DFT results

NbCuIn₂ [P4/mmm, #123] / r2SCAN meta-GGA / mean Bader atomic volume of niobium 17.1 Å^3 / mean Bader atomic volume of copper 15.7 Å^3 / mean Bader atomic volume of indium 19.6 Å^3
CaGa [I4/mmm, #139] / r2SCAN meta-GGA / volume 24.0 Å³/atom
Li₆PS₅I [Cc, #9] / r2SCAN meta-GGA / elastic constant C46 -1.2 GPa
ScNi₃Ge₂ [P6₃/mmc, #194] / r2SCAN meta-GGA / imaginary part of the interband dielectric function at 0.5 eV 82 / imaginary part of the interband dielectric function at 0.75 eV 43 / imaginary part of the interband dielectric function at 1 eV 35 / imaginary part of the interband dielectric function at 1.25 eV 23 / imaginary part of the interband dielectric function at 1.5 eV 17 / imaginary part of the interband dielectric function at 2 eV 13
Fr2Al2Sb2O7 [P-3m1] / r2SCAN meta-GGA / Bader partial charge averaged over Fr sites 0.88 e / Bader partial charge averaged over Al sites 2.57 e / Bader partial charge averaged over Sb sites 1.86 e / Bader partial charge averaged over O sites -1.51 e
Hf3TiN4 [R-3m] / r2SCAN meta-GGA / worst-axis resistivity scaling figure of merit ρ_0 × λ 9.77 ×10⁻¹⁶ Ω m²
AuTi₃S₆ [R3̄, #148] / r2SCAN meta-GGA / imaginary part of the interband dielectric function at 3 eV 7.5 / imaginary part of the interband dielectric function at 5 eV 8.0
NaNpTaO₆ [P3̄1c, #163] / r2SCAN+U / V_zz(Na) 0.093 ×10²¹ V/m² / Na quadrupolar asymmetry parameter η_Q 0.00 / magnitude of the Na quadrupole coupling constant 0.233 MHz / highest Na NQR frequency 0.116 MHz / V_zz(Ta) 12.2 ×10²¹ V/m² / Ta quadrupolar asymmetry parameter η_Q 0.00
C₁₄H₃₀CuN₈O₂S₂ [P1̄, #2] / r2SCAN+rVV10 / on-site magnetic moment m_Cu 0.59 μB
Ti₂Pd₃Cu₃ [R32, #155] / r2SCAN meta-GGA / NN Pd–Cu separation 2.42 Å / NN Ti–Cu separation 2.65 Å
potassium tetrafluoroiodate(III) [I4/mcm, #140] / r2SCAN+SOC / spin-orbit-induced spin splitting in the valence band 0.00 meV / valence-band spin-splitting constant 0.00 eV Å / conduction band spin-splitting energy 0.00 meV / conduction-band spin-splitting coefficient α 0.00 eV Å
ordered RbBa₀.₅Ca₀.₅Cl₃ [P2₁/c, #14] / HSE06 hybrid DFT / calculated band gap 6.78 eV
BaAu4Ga [C2/m] / r2SCAN meta-GGA / Drude plasma frequency 3.86 eV / root mean square (RMS) electron velocity on the Fermi surface 6.12 ×10⁵ m/s / electrical resistivity times electron MFP 22.0 ×10⁻¹⁶ Ω m² / plasma frequency along the direction where it is lowest 3.62 eV / largest intraband plasma frequency 4.22 eV / resistivity–mean free path product along the best axis 18.9 ×10⁻¹⁶ Ω m²
Rb₃HBrCl [P2₁/m, #11] / r2SCAN+rVV10 / Bader partial charge averaged over Rb sites 0.82 e / Bader partial charge averaged over H sites -0.77 e / Bader partial charge averaged over Br sites -0.84 e / Bader partial charge averaged over Cl sites -0.86 e
C₂₀H₁₂CuN₂O₄ [P2₁/c, #14] / r2SCAN+rVV10 / formation energy from the elements -0.16 eV per atom
La₃PSe₂ [C2/c, #15] / r2SCAN+rVV10 / wavelength of the reflectance dip 660 nm / dip reflectance 7 %